[r2SCAN+rVV10] K2Na6Ni3Ga4 in P-3m1, trigonal, O at an interstitial site: interstitial oxygen binding energy = 3.89 eV, ΔV on adding one O atom = -31.9 Å^3, net spin moment change of the simulation cell after inserting one oxygen atom = 0.00 μ_B
[r2SCAN] CsCl-type CaHg, O at an interstitial site: interstitial oxygen binding energy = 3.59 eV, ΔV on adding one O atom = 4.2 Å^3, net spin moment change of the simulation cell after inserting one oxygen atom = 0.00 μ_B